| Compound | Symmetry | Case | Method | Volume occupied by a single inserted Ag atom [Å^3] | net cell magnetic moment change ΔM for one added Ag atom [Bohr magnetons] |
|---|---|---|---|---|---|
| In₂AsP | P-4m2, #115 | interstitial Ag (Agᵢ) | r2SCAN+rVV10 | 22.0 | 0.00 |